Within r2SCAN+rVV10, P42/nmc tetragonal Hf0.5Zr0.5O2:(Ga,F), Ga on 3.12% of cation sites, F on 1.56% of anion sites (fully relaxed, single Zr16Hf15GaO63F SQS) is found to have a mean bond length of fluorine atoms of 2.230 Å.